Calculated properties

DFT (r2SCAN) gives KMgPO4 (space group P2_1) a D_calc of 2.59 g/cm³, a decomposition energy (negative if stable) of -24 meV per atom and a cohesive energy per atom of 5.19 eV/atom.
DFT (r2SCAN) gives BeZr6Cl12 (space group P-1) a D_calc of 3.12 g/cm³, a decomposition energy (negative if stable) of 10 meV per atom and a cohesive energy per atom of 4.71 eV/atom.
DFT (r2SCAN) predicts that Nb5V2Si (space group I4/mcm) has a D_calc of 7.51 g/cm³, a decomposition energy (negative if stable) of 117 meV per atom, a cohesive energy per atom of 5.91 eV/atom and a density of states at the Fermi level of 0.66 per eV per atom.
DFT (r2SCAN) gives Sc2Si4O11 (space group C222_1) a D_calc of 3.24 g/cm³, a decomposition energy (negative if stable) of 34 meV per atom and a cohesive energy per atom of 6.67 eV/atom.
DFT (r2SCAN) predicts that Be5Ga2N2S5 (space group R3m) has a D_calc of 3.31 g/cm³, a decomposition energy (negative if stable) of 63 meV per atom and a cohesive energy per atom of 4.52 eV/atom.
DFT (r2SCAN) gives Cd3Ni2InO6 (space group C2/m) a D_calc of 7.81 g/cm³, a decomposition energy (negative if stable) of 137 meV per atom, a cohesive energy per atom of 3.84 eV/atom and a density of states at the Fermi level of 0.15 per eV per atom.
r²SCAN+rVV10 gives Heusler Ru2HfSn (space group Fm-3m) a D_calc of 12.75 g/cm³, a decomposition energy (negative if stable) of -163 meV per atom and a cohesive energy per atom of 6.60 eV/atom.
DFT (r2SCAN) gives NiGe3P4 (space group I-42m) a D_calc of 4.41 g/cm³, a decomposition energy (negative if stable) of 7 meV per atom, a cohesive energy per atom of 3.90 eV/atom and a density of states at the Fermi level of 0.01 per eV per atom.
r²SCAN+rVV10 gives (OF2)(PF5) (space group C2/m) a D_calc of 2.55 g/cm³, a decomposition energy (negative if stable) of 34 meV per atom and a cohesive energy per atom of 3.29 eV/atom.
DFT (r2SCAN) gives Ca2Cu3Zn8Al6 (space group Cmcm) a D_calc of 5.32 g/cm³, a decomposition energy (negative if stable) of 10 meV per atom, a cohesive energy per atom of 2.85 eV/atom and a density of states at the Fermi level of 0.22 per eV per atom.
DFT (r2SCAN) predicts that NaBaTiTaO6 (space group R3m) has a D_calc of 6.40 g/cm³, a decomposition energy (negative if stable) of 26 meV per atom and a cohesive energy per atom of 6.41 eV/atom.
DFT (r2SCAN) gives ScHfN2 (space group R-3m) a D_calc of 9.11 g/cm³, a decomposition energy (negative if stable) of -6 meV per atom and a density of states at the Fermi level of 0.22 per eV per atom.
DFT (r2SCAN) gives Sc4In2O9 (space group P-3c1) a D_calc of 5.08 g/cm³, a decomposition energy (negative if stable) of 45 meV per atom and a cohesive energy per atom of 6.24 eV/atom.
vdW-DF3-opt2 predicts that SbTe3 (space group R-3m) has a D_calc of 6.53 g/cm³, a decomposition energy (negative if stable) of 24 meV per atom and a density of states at the Fermi level of 0.10 per eV per atom.
DFT (r2SCAN) gives Sc2FeCu (space group Fm-3m) a D_calc of 5.29 g/cm³, a decomposition energy (negative if stable) of 153 meV per atom, a cohesive energy per atom of 4.21 eV/atom and a density of states at the Fermi level of 0.93 per eV per atom.
DFT (r2SCAN) predicts that ZnGa3 (space group Cm) has a D_calc of 6.15 g/cm³, a decomposition energy (negative if stable) of 36 meV per atom, a cohesive energy per atom of 2.46 eV/atom and a density of states at the Fermi level of 0.28 per eV per atom.